Computed values

a mean-field microkinetic model on r2SCAN+rVV10//rev-vdW-DF2 (worse than guessing on published processes) gives two-step (AB) thermal ALD of Mo on single-crystal Mo(321), A = MoO2Cl2, B = O2 (doses: 10 Pa for 2 s then 100 Pa for 10 s, with 5 s purges) (remark: this model missed its lab check; every site acts as a step edge in the model; saturation is unsure, as dense layers rebuild the surface; no growth of Mo, with solid MoO2 favoured; that may be false, as this functional puts deposition too far uphill) a net Mo gain per ALD cycle at a substrate temperature of 100 °C of 0.00 atoms/nm², a net Mo gain per ALD cycle at a substrate temperature of 200 °C of 0.00 atoms/nm², a net Mo gain per ALD cycle at a substrate temperature of 300 °C of 0.00 atoms/nm² and a net Mo gain per ALD cycle at a substrate temperature of 400 °C of 0.00 atoms/nm².

a mean-field microkinetic model on RPBE//rev-vdW-DF2 (worse than guessing on published processes) gives Mo3Si-on-Mo3Si(110) thermal ALD (Si-terminated starting surface, MoO2Br2 pulse then SiH3CH3 pulse) (doses: 10 Pa for 2 s then 100 Pa for 10 s, with 5 s purges) (remark: this model missed its lab check; some by-products' volatility is assumed; saturation is unsure, as dense layers rebuild the surface; no growth of Mo3Si, with solid C favoured; that may be false, as this functional puts deposition too far uphill) a net Mo gain per ALD cycle at a substrate temperature of 100 °C of 0.00 atoms/nm² and a net Si gain per ALD cycle at a substrate temperature of 100 °C of 0.00 atoms/nm².